Within RPBE//r2SCAN+rVV10, the reaction PH2C(CH3)3(g) → PHC(CH3)3* + H* (dissociative adsorption) at two neighbouring rebonded atoms at a step's foot (bare Si and bare Si) on otherwise H-terminated Si(001)-(2×1) with rebonded SB steps (4.73 nm² cell) (remark: not checked against measurements) is found to have a pre-reaction adsorption energy, negative when bound of -0.75 eV and an E(product) − E(separated reactants) of -1.85 eV.
The reaction O-AlMe(OiPr)* + H → O-AlMe* + iPrOH (ligand's removal by a hydrogen atom; following O-H* + AlMe2(OiPr) → O-AlMe(OiPr)* + CH4; the grafted Al is bonded to one O and one OH of the surface) on silanol-terminated SiO2(101) in the α-cristobalite structure, α_OH = 4.9 OH/nm² (single silanols only) (1.63 nm² cell) was studied in r2SCAN+rVV10 (remark: not checked against measurements), where its pre-reaction adsorption energy, negative when bound equals -0.09 eV, its ΔE_rxn from the separated reactants to the separated products equals 0.99 eV, its reaction energy to the adsorbed product state, referenced to the separated reactants, before desorption equals 0.31 eV and its E_des (product) equals 0.68 eV.
The etch step F2(g) → F (on a further Ge) + F (on its neighbour Si and the site's own Ge), with the surface's Si-Ge (the named bond) parted (the first reaction of F2 near the Ge-Si back bond of (*Si)2(*SiF)GeF) on Si0.5Ge0.5(100)-2×1 capped with one F per dimer atom (at a site where one Si atom starts bonded to Si at 2.35, Ge at 2.39, Ge at 2.40, Ge at 2.40 Å, 1.22 nm² cell) was studied in r2SCAN+rVV10 (remark: not checked against measurements; one random arrangement of the alloy), where its binding energy of the reactant on the surface before reaction (negative if bound) equals -0.28 eV and its energy of the product relative to the separated reactants equals -5.06 eV.